First-principles data

a single Co adatom on bare GaAs(110) | r2SCAN+rVV10 (remark: this method missed its lab check on barriers; the adatom is metastable, as it's lower once it enters or rearranges the surface; it may sink or react before it hops; it lies within the top layers, so is no ordinary adatom; the saddle lies beneath the surface) | activation energy for surface diffusion by hopping, second-lowest-barrier direction: 0.778 eV
otherwise H-covered (000-1) surface of 4H-SiC, reaction PH3(g) → PH2* + H* (dissociative adsorption) at two neighbouring top atoms (bare C and bare C), 0.98 nm² cell | rev-vdW-DF2//r2SCAN+rVV10 (remark: r2SCAN+rVV10 missed its lab check on barriers; a spin crossing wasn't calculated) | activation barrier from the adsorbed state: -0.01 eV | transition state energy with respect to the isolated reactants: -1.71 eV | reverse barrier height E_b,rev: 2.29 eV
(dimethylamino)silane on clean Nb(110), coverage 0.81 per nm², intact | r2SCAN+rVV10 (remark: this method missed its lab check; at best metastable, as a reacted form is lower in r2SCAN+rVV10) | energy of adsorption, negative when adsorption is favorable: -2.86 eV
ZnO, N(O)–Ag(Zn) complex, charge 0, spin 1, about C1 symmetry, nucleus: Zn with 3 O at 1.95 Å and 1 N at 2.08 Å, 2.08 Å from the atom with the most spin | hybrid DFT (HSE06) (remark: the ground state is unsure; the isotropic part lacks core polarization) | ⁶⁷Zn Fermi contact parameter a: -8.57 MHz | axial component (A∥ − A_iso)/2 of the ⁶⁷Zn hyperfine tensor: 4.32 MHz
amorphous Ga-Zn oxide (Ga:Zn = 1:2), O atom (neighbours Ga at 1.87 Å (which has 4 O), Zn at 1.90 Å (4 O), Zn at 2.03 Å (4 O); 3.64 Å from the defect) at an O vacancy (charge 0; the missing O was bonded to 1 Ga and 2 Zn; nearest metals Zn at 1.3 Å, Ga at 1.6 Å, Zn at 2.2 Å, Zn at 3.4 Å and Ga at 3.4 Å), 1 eV broadening, energy scale calibrated to ZnO's measured peak | r2SCAN with a full core hole (remark: such values missed their lab check; a learned potential made the glass) | oxygen K-edge photoabsorption onset (defined by σ reaching 0.25 Mb): 531.97 eV | center of gravity of the O K-edge absorption from 528 to 548 eV: 538.47 eV | O K-edge XAS peak position (1st of 3 peaks): 534.3 eV | photon energy of O K-edge absorption peak 2 of 3: 536.9 eV | energy of the 3rd of 3 absorption maxima at the oxygen K edge: 541.2 eV
diamond cubic Si in Fd-3m, C on Si's site next to interstitial F, net spin 0 μB at charge +1 and 1 μB at charge 0 | DD-r2SCAN (remark: one charge is never the lowest (negative U); from an extrapolated curve; such barriers missed their lab check, and real ones can be far lower) | height of the crossing point above the initial-state minimum in the configuration coordinate diagram, electron capture at q = +1: 0.03 eV | classical activation energy for hole capture at charge 0, from the CC diagram: 0.44 eV
uncovered (0001) face of ruthenium, C atom (bonded to 3 H and C; one of 4 alike) of intact adsorbed Hf(OEt)4, coverage 0.63 per nm² | r2SCAN ΔSCF on r2SCAN+rVV10 geometries (remark: its lab check passed, but had no case like this) | C 1s binding energy (referenced to the Fermi level, calibrated to one measured line): 284.38 eV
amorphous InGaZnO4 surface carrying 6.9 × 10¹⁴ OH/cm², band of the rock of CH3 bonded to C (the highest in wavenumber of 3 such; one mode per cell) at the reacting site after the step O-AlMe(OiPr)* + H2O → O-Al(OH)(OiPr)* + CH4 (earlier: AlMe2(OiPr) monomer binds at O-H and loses Me as CH4), 1.2 nm² cell | r2SCAN+rVV10 (remark: such values missed their lab check in r2SCAN+rVV10; one small patch, and a learned potential made the glass; the product may have lower forms) | ω_harm: 1197 cm^-1 | harmonic wavenumber with deuterium substituted for hydrogen: 1020 cm^-1
amorphous indium gallium zinc oxide with an atomic ratio of In:Ga:Zn = 5:1:6, In atom (bonded to 5 O at 2.07 to 2.23 Å), defect-free, quenched sample 6 | DFT (r2SCAN) (remark: such values missed their lab check, which had only other elements; a learned potential made the glass; the sign means little, as η is near 1) | C_Q (e²qQ/h) of ¹¹⁵In: 281 MHz | asymmetry η_Q of the quadrupole coupling tensor: 0.96
bare monoclinic HfO2(-111), band of the antisymmetric Mo-F stretch of F bonded to Mo (one mode per cell) at the reacting site after the step MoF6 → MoF5* + F*, 1.3 nm² cell | r2SCAN+rVV10 (remark: not checked against measurements; other bonds also changed, which the equation doesn't show; the product may have lower forms) | IR intensity per cell with the field normal to the surface: 0.0 km/mol
H outdiffusion at θ-CuAl2(001) (Al termination), 1.4 H atoms/nm², from its most stable site up to 2.15 Å deep to that on the surface, no tunneling | RPBE + harmonic transition-state theory on rescaled rev-vdW-DF2 geometries and vibrations (remark: not checked against measurements) | log₁₀ rate constant (s⁻¹) at 200 °C: 9.5 | log₁₀ rate constant (s⁻¹) at 300 °C: 10.2 | log₁₀ rate constant (s⁻¹) at 400 °C: 10.7
reactant complex (RC) for the ligand-exchange reaction InF3 + BCl3 → InClF2 + BCl2F in the gas phase, singlet | PW6B95-D3(BJ)//ωB97X-D3(BJ) (remark: not checked against measurements) | ΔH_298 with respect to the isolated reactants: -37.6 kJ/mol
intermediate formed during Si–O scission of Si(OH)2F-OSiH3 (SiO2 model cluster) by OH⁻ in water, 4 further explicit waters, etchant at 1 mol/L, associative path; at this point: adduct | B3LYP-D4/C-PCM | Si-O bond distance (bond to the leaving group): 1.756 angstrom
Al vacancy near the interface of Al0.25Ga0.75N strained in-plane to the GaN(0001) lattice, 6.1 Å into the Al0.25Ga0.75N from interface 2, the N face, (000-1), of GaN against Al0.25Ga0.75N, at a site bonded to 4 N | hybrid DFT (HSE06) (remark: one site in one model; the defect moves or rebonds away from this site; this method missed its lab check) | effective correlation energy U_eff at charge state +3: 0.96 eV
P63mc phase of GaN incorporating 1.2×10²¹ Bi atoms per cm³ in place of 2.78% of its N atoms, periodic array of neutral dopants, at the undoped r2SCAN lattice, no spin-orbit coupling | TASK on r2SCAN geometries (remark: not checked against measurements) | calculated E_g (undoped host): 2.987 eV
HfZrO4 in Pc, Cr(Hf) center, polar orthorhombic phase, Hf and Zr in alternate (001) planes, charge -2, spin 2, about C1 symmetry | DD-PBE0 on HSE06 geometries | summed spin population Σρ(Cr): 3.71 electrons | summed spin population Σρ(Hf): 0.02 electrons | summed spin population Σρ(O): 0.23 electrons | summed spin population Σρ(Zr): 0.04 electrons
RuAl in Pm-3m, vacancy-assisted cadmium migration, on Ru's site, paired with a vacancy of Ru | RPBE on r2SCAN geometries (remark: not checked against measurements; an upper bound; activation energies built on it missed their lab check) | E_m (3D): 2.23 eV | E_saddle,max (solute hops) − E_min (solute–vacancy pair): 1.52 eV
non-crystalline Ga-Zn oxide of metal composition Ga:Zn = 1:5, O atom (bonded to 3 Zn; 2.98 Å from the defect) at an O vacancy holding one H (charge -1; as H on metal; the missing O was bonded to 5 Zn; nearest metals Zn at 2.0 Å, Zn at 2.0 Å, Zn at 2.2 Å, Zn at 2.4 Å and Zn at 2.5 Å) | DFT (r2SCAN) (remark: such values missed their lab check; a learned potential made the glass; it may ionize in a larger cell; metals trap two of the electrons, and in HSE06 such forms are almost never as stable as charge +1) | ¹⁷O NMR quadrupolar coupling parameter C_Q: 3.33 MHz | asymmetry η_Q of the quadrupole coupling tensor: 0.23
CdTe, Li(i) center | r2SCAN+rVV10 with HSE06 band edges + a hydrogenic model with r2SCAN's band mass (remark: a lower state may be missing; spin-orbit coupling matters here, and is left out) | E(0/+) - E_VBM: 1.56 eV | E_CBM - E(0/+): 0.01 eV [measured: CdTe (F-43m): defect level below the conduction band = 13.9 meV (for Li, donor, interstitial)]
amorphous indium gallium zinc oxide with an atomic ratio of In:Ga:Zn = 3:1:1, 13 O atoms (those within 4 Å of the defect) at an O vacancy (charge 0; the missing O was bonded to 2 In and 1 Ga; nearest metals In at 1.6 Å, Ga at 1.7 Å, In at 2.2 Å, In at 3.1 Å and Zn at 3.5 Å) | DFT (r2SCAN) (remark: not checked against measurements; a learned potential made the glass) | mean initial-state ΔE_B(O 1s) relative to the same atoms with no defect: 0.02 eV
6-atom iron cluster supported on monolayer PtSe2 in the 1T phase, lowest form found, unreacted with the surface | HSE06+D3(BJ)//r2SCAN+rVV10 (remark: the same calculation in r2SCAN+rVV10 missed its lab check; a larger cell may hold a lower, longer shape; rests on an intact structure that is metastable against reacting with the surface; the flat form may be barely stable, or a saddle; the flat form isn't level) | E_b/n relative to isolated adatoms (positive = attractive): 0.67 eV | cohesive energy per atom of the adsorbed cluster, including its bonding to the surface, vs. free atoms (positive = bound): 2.26 eV
aqueous reaction between the HF2⁻ anion and Ge(OH)3-F that breaks the Ge–F bond, 3 further explicit waters, etchant at 1 mol/L, associative path | ωB97M-V/C-PCM//B3LYP-D4 (remark: this method missed its lab check) | Gibbs free energy of activation ΔG‡ at 25 °C for the greatest climb from the reactants or any previously reached minimum: 24.3 kJ/mol | lg(k/s⁻¹) per bond from Eyring theory at 25 °C and c(etchant) = 1 mol/L: 8.5
the aqueous cleavage of the B-O bond of B(OH)2-OSi(OH)3 (a cluster model of borosilicate glass) by HF2⁻, 4 further explicit waters, etchant at 1 mol/L, associative path | ωB97M-V/SMD//B3LYP-D4 (remark: this method missed its lab check; the change with temperature is unreliable) | Gibbs free energy of activation ΔG‡ at 80 °C for the greatest climb from the reactants or any previously reached minimum: 49.4 kJ/mol | lg(k/s⁻¹) per bond from Eyring theory at 80 °C and c(etchant) = 1 mol/L: 5.6
TiN(001)/m-ZrO2(010)/TiN(001) (+5.5 O/nm²), N atom (bonded to 1 C at 1.32 Å and 5 Ti at 2.26 to 2.46 Å; bonded to the added C; in the electrode's outer plane) at interstitial C (1.3 Å outside the electrode's outer plane) in a stack | r2SCAN ΔSCF (remark: atoms' shifts narrowly missed their lab check; one small model of the interface) | N 1s BE (vs. E_F, calibrated to one measured line): 397.99 eV | ΔBE of N 1s (reference: mean line inside the electrode, defect absent): 0.81 eV
(10-15)[1-210] symmetric tilt grain boundary of hcp Ti | PBEsol + Landauer transport (remark: the same calculation in r2SCAN missed its lab check; its magnetic state is unsure) | ASR (area-specific resistance): 1.93 fΩ m² | average probability of electron reflection: 57.6 % | ballistic Landauer conductance per unit area: 0.2993 ×10¹⁵ S/m²
GaN, Mg(Ga)–Be(Ga) complex, charge -1, spin 1/2, about C1 symmetry, nucleus: Ga with 4 N at 1.94 to 1.96 Å, 3.44 Å from the atom with the most spin | hybrid DFT (HSE06) (remark: the isotropic part lacks core polarization) | ⁶⁹Ga A-tensor eigenvalue of least magnitude: -15.1 MHz | intermediate-magnitude principal value of the ⁶⁹Ga hyperfine tensor: -16.4 MHz | ⁶⁹Ga principal hyperfine coupling constant (largest in magnitude): -16.9 MHz
InP, Sn(In)–Be(In) complex, charge 0, Cs symmetry, local vibrational mode: the highest of 6 | DFT (r2SCAN) | KE(defect Be)/KE(mode): 0.82 | squared amplitude of the normalised mass-weighted eigenvector on a P atom 2.26 Å from the defect Be, larger of 2 such values: 0.08 | mode KE fraction on one P at 2.26 Å from defect Be (lower of 2 values): 0.08 | angle of the mode eigenvector to a ⟨110⟩ axis at the defect's beryllium atom: 0 deg
F at the coincidence interface of Cu(111) with Si-terminated 3C-SiC(111), one solute atom per 0.72 nm², matched at 13:9 surface cells, rotated by 13.9°, SiC strained by -1.4% and -1.4% | RPBE (remark: the same calculation in r2SCAN missed its lab check; an idealized interface, with no sites tried inside the SiC; the conductor would break within itself first; includes a transfer of charge that parted faces wouldn't have) | change in Griffith work of interfacial separation per solute atom (Rice-Wang, negative if embrittling), solute on the SiC fracture surface: -2.55 eV
Zn2SnO4 (P4122) with Ge on 12.5% of the Zn sites (3.1×10²¹ cm⁻³), periodic array of neutral dopants, site beside 4 O, at the undoped r2SCAN lattice, site symmetry 2, no spin-orbit coupling | DFT (r2SCAN) (remark: not checked against measurements; another form is close in energy, and other methods may prefer it) | ΔE on doping of the lowest split VBM level: -0.061 eV | VBM spectral weight (lowest split component): 47 % | doping-induced shift of the second-lowest VBM-derived level: 0.017 eV | spectral weight of the second-lowest sublevel of the split valence band edge: 43 %
cubic Sc2O3, Bi(Sc) center, on the 8a site with 6 O neighbours at a mean 2.12 Å | hybrid DFT (HSE06) (remark: spin-orbit coupling matters here, and is left out; the host's gap may be too narrow) | E(0/2+) - E_VBM: 2.06 eV | E_CBM - E(0/2+): 3.65 eV | E(2-/0) - E_VBM: 4.94 eV | E_CBM - E(2-/0): 0.77 eV
MgZnO2 (Pmc21) with Sb on 6.25% of the Zn sites (1.3×10²¹ cm⁻³), ordered alloy, periodic array of neutral dopants, at the undoped r2SCAN lattice, site symmetry m, no spin-orbit coupling | DFT (r2SCAN) (remark: not checked against measurements; another form is close in energy, and other methods may prefer it; the mass is rough, as the band is strongly mixed) | folding-corrected band slope dE/dk at the Fermi surface relative to the undoped band's: 0.77
amorphous indium gallium zinc oxide with an atomic ratio of In:Ga:Zn = 1:2:1, O atom (bonded to 3 In and 1 Zn; 3.30 Å from the defect) at an O vacancy with one H 2.3 Å away (charge -1; as H on metal; the missing O was bonded to 1 In, 2 Ga and 1 Zn; the metals nearest to the vacant site are Ga at 1.6 Å, In at 1.7 Å, Ga at 2.5 Å, Zn at 2.6 Å and In at 3.7 Å) | DFT (r2SCAN) (remark: not checked against measurements; a learned potential made the glass; metals trap two of the electrons, and in HSE06 such forms are almost never as stable as charge +1; without the cell's charged background, about 0.2 eV higher per unit of positive charge; with the core hole its sign may differ) | O 1s binding energy shift in the initial-state approximation, relative to the O mean in the pristine film: -0.62 eV | change in the atom's initial-state O 1s binding energy on introducing the defect: -0.28 eV